First-principles data

LaVSn2O7 (space group Cmme, orthorhombic)
functional: PBE+U
lattice constant a: 7.790 Å
b: 14.60 Å
lattice parameter c: 5.202 Å

α-SnO (space group P4/nmm), -2% biaxial strain in the (001) plane
functional: rVV10
lattice constant a: 3.812 Å
lattice parameter c: 5.048 Å
D_calc: 6.098 g cm⁻³
average nearest-neighbor distance ⟨dNN⟩: 2.248 Å
shortest O nearest-neighbour distance: 2.248 Å
maximum first-shell bond length around oxygen: 2.248 Å
measured: unstrained SnO (tetragonal, P4/nmm): a = 3.802, c = 4.836 Å, density = 6.446 g/cm³

PdAuAgBi (space group R-3m, rhombohedral), at 10 GPa
functional: PBE
lattice constant a: 4.683 Å
lattice parameter c: 23.06 Å
D_calc: 14.11 g cm⁻³
average nearest-neighbor distance ⟨dNN⟩: 2.859 Å
shortest Bi nearest-neighbour distance: 2.857 Å
maximum first-shell bond length around bismuth: 2.890 Å

ordered Zr0.6Ti0.4N (space group C2/m, monoclinic), -4.5% biaxial strain in the (100) plane
functional: PBE
lattice constant a: 10.03 Å
b: 4.284 Å
lattice parameter c: 6.743 Å
D_calc: 6.942 g cm⁻³
average nearest-neighbor distance ⟨dNN⟩: 2.115 Å
shortest Zr nearest-neighbour distance: 2.142 Å

ordered Sn1.5Ge0.5SiN4 (space group Pm, monoclinic), +1% uniaxial strain along [001]
functional: PBE
lattice constant a: 8.195 Å
b: 3.196 Å
lattice parameter c: 8.426 Å
D_calc: 5.108 g cm⁻³
average nearest-neighbor distance ⟨dNN⟩: 1.857 Å
shortest Ge nearest-neighbour distance: 1.835 Å

TaVO5 (space group Cmmm, orthorhombic), at 4.5 GPa
functional: r2SCAN
lattice constant a: 7.249 Å
b: 8.960 Å
lattice parameter c: 7.145 Å
D_calc: 4.464 g cm⁻³
average nearest-neighbor distance ⟨dNN⟩: 1.809 Å
shortest O nearest-neighbour distance: 1.754 Å

InGaZnO4 (space group R3m)
functional: PBEsol
lattice constant a: 3.312 Å
lattice parameter c: 25.74 Å
D_calc: 6.393 g cm⁻³
average nearest-neighbor distance ⟨dNN⟩: 1.982 Å
measured: InGaZnO4 (R-3m): density = 6.1 g/cm³ (single crystal, epitaxial film, X-ray reflectivity)

Sr3CaNi2O6 (space group Cm)
functional: PBE+U
lattice constant a: 13.20 Å
b: 3.876 Å
lattice parameter c: 7.002 Å
angle between the a and c axes of the conventional cell: 105.4 degrees

ScGaAl2O6 (space group R3, rhombohedral), +1.5% uniaxial strain along [0001]
functional: PBEsol
lattice constant a: 4.964 Å
lattice parameter c: 13.44 Å
D_calc: 4.595 g cm⁻³
average nearest-neighbor distance ⟨dNN⟩: 1.903 Å
shortest Ga nearest-neighbour distance: 1.951 Å
maximum first-shell bond length around gallium: 2.078 Å

Cs2AuSbI6 (space group P4/mmm, tetragonal)
functional: r2SCAN
lattice constant a: 5.914 Å
lattice parameter c: 12.42 Å
D_calc: 5.146 g cm⁻³
average nearest-neighbor distance ⟨dNN⟩: 3.187 Å

CsCuCoF5 (space group C2/c)
functional: PBE+U
lattice constant a: 9.735 Å
b: 10.53 Å
lattice parameter c: 6.734 Å
angle between the a and c axes of the conventional cell: 129.6 degrees

δ-titanium(II) hydride
functional: PBEsol
lattice constant a: 4.376 Å
D_calc: 3.954 g cm⁻³
average nearest-neighbor distance ⟨dNN⟩: 1.895 Å
smallest separation between any titanium atom and another atom: 1.895 Å
measured: a = 4.44 Å (fcc, made by self-propagating combustion synthesis, X-ray diffraction), density = 3.75 g/cm³ (fcc)